First-principles data

crystal; symmetry; system; functional; remark; formation energy [eV/atom]; lab value
TaVIr2; P4/mmm; 2 + 2 superlattice; vdW-DF-C09; doubtful: it includes the strain energy of another functional's geometry; -0.55; -
trigonal Hf2Sn2S2Se5Te; P3m1, no. 156; 2/2 superlattice; r2SCAN+D3(BJ); -; -0.98; -
tetragonal Sc2Ru; P4/mmm, no. 123; -; GGA-PBEsol; -; -0.37; -
orthorhombic Hf4C3S; Cmmm, no. 65; -; revTPSS; doubtful: it includes the strain energy of another functional's geometry; -1.19; -
orthorhombic ZrTa3AlSn; Aem2, no. 39; 1/1 superlattice; GGA-PBEsol; -; -0.04; -
B2 PdAl; -; -; r²SCAN; -; -0.90; PdAl (phase not stated): formation enthalpy -180 kJ/mol
trigonal Ti2C; P-3m1, no. 164; -; MACE-MPA-0 (machine-learned potential); -; -0.67; -
tetragonal Ca2LaGeN; P4/mmm, no. 123; -; r²SCAN; -; -1.07; -
tetragonal HfSc2Au; P4/mmm, no. 123; -; BEEF-vdW; -; -0.35; -
orthorhombic MgFePdPt; Pmmm, no. 47; 1/1 superlattice; PET-OMat-S (machine-learned potential); -; -0.42; -
trigonal Nb2Ta2AlGa; P-3m1, no. 164; 2/2 superlattice; GGA-PBEsol; -; -0.18; -
Hg3ZnSeSTe2; P3m1; 3 + 3 superlattice; GGA-PBEsol; -; -0.21; -
orthorhombic GeS; Pnma, no. 62; -; r2SCAN+rVV10; -; -0.33; formation enthalpy -69 kJ/mol (298 K)
tetragonal MgHgCd2Se4; I-4, no. 82; 1/1 superlattice; BLYP; -; -0.83; -
Ca2ZrSiO6; P4/mmm; 2 + 2 superlattice; HSE; -; -2.98; -
rhombohedral ZnCdTi2O6; R3, no. 146; 1/1 superlattice; SCAN; doubtful: it includes the strain energy of another functional's geometry; -2.62; -
Mo2CoCu; Pmm2; -; GGA-PBEsol; -; 0.12; -
β-CuCNS; R3m, no. 160; -; PBEsol+D3(BJ); doubtful: it includes the strain energy of another functional's geometry; 0.26; -
monoclinic GaBiSe; C2/m, no. 12; -; r2SCAN+D3(BJ); -; -0.38; -
tetragonal TiCd; P4/nmm, no. 129; -; LDA; doubtful: it includes the strain energy of another functional's geometry; -0.08; -
TaNb3Ni4; I4mm; -; r²SCAN; -; -0.16; -
Ir3Au2; R-3m; -; MS0; doubtful: it includes the strain energy of another functional's geometry; 0.32; -
CdSnSe; Cmme; -; SCAN; doubtful: it includes the strain energy of another functional's geometry; -0.18; -
trigonal NaTiS2; P-3m1, no. 164; -; GGA-PBEsol; -; -1.43; -